Simulation summary

Crystal & Symmetry & Method & Effective magnetic moment of the free f ion at 300 K [Bohr magnetons] \\
\hline
Ga$_2$TmTe$_3$ & Immm, no. 71 & the free ion's multiplets & 7.6 \\
Ho$_{5}$Al$_{4}$ & P6$_{3}$/mcm & the free ion's multiplets & 10.5 \\
Ce2O2Se & P-3m1 & the free ion's multiplets & 2.6 \\